| Compound | Space group | Case | Theory | Mean distance from Be to 2 N neighbours (for the defect's Be) [Å] |
|---|---|---|---|---|
| wurtzite gallium mononitride | P63mc | complex of zinc incorporated on the gallium sublattice and a beryllium interstitial defect, charge state +1, Cs symmetry | PBEsol at r²SCAN's lattice | 1.663 |